crystal & symmetry & system & functional & result \\
\hline
Ca$_3$Cu$_2$Zn$_2$Sb$_4$ & P$\bar{3}$m1 & neutral Zn-on-Cu antisite, supercell size: 44 atoms & r2SCAN & D(E) averaged from about 0.4 eV below to about 0.4 eV above E$_F$ 0.198 states/eV per atom \\
La$_2$Ni$_3$Ga$_2$ & P2$_1$/m & neutral Ni-on-Ga antisite, supercell size: 28 atoms & r2SCAN+rVV10 & D(E) averaged from about 0.4 eV below to about 0.4 eV above E$_F$ 0.662 states/eV per atom \\
TiTaCu2Ge4 & P4mm & - & HSE06 & D(E) averaged from about 0.4 eV below to about 0.4 eV above E$_F$ 0.181 states/eV per atom \\
CoCuAl$_4$ & P3m1 & neutral Cu-on-Al antisite (next to 6 Al, 3 Co and 3 Cu), supercell size: 24 atoms & HSE12 & D(E) averaged from about 0.4 eV below to about 0.4 eV above E$_F$ 0.257 states/eV per atom; spin polarisation near the Fermi level -2.02 %; largest local magnetic moment (spin contribution) 1.851 Bohr magnetons \\
ScZn$_2$Ge & P4/mmm & In dopant on a Ge site, 1 out of 8 & SOGGA & D(E) averaged from about 0.4 eV below to about 0.4 eV above E$_F$ 0.313 states/eV per atom \\
In$_3$Ga$_2$AlN$_3$As$_3$ & Cm & - & HSE06 & D(E) averaged from about 0.4 eV below to about 0.4 eV above E$_F$ 0.086 states/eV per atom \\
NbFeNiGa & I$\bar{4}$m2 & neutral missing Ni atom, supercell size: 32 atoms & r2SCAN & D(E) averaged from about 0.4 eV below to about 0.4 eV above E$_F$ 0.558 states/eV per atom \\
ScV2Ga4 & I4/mmm & neutral Ga vacancy, 28-atom cell & r2SCAN+D3(BJ)-ATM & D(E) averaged from about 0.4 eV below to about 0.4 eV above E$_F$ 0.610 states/eV per atom \\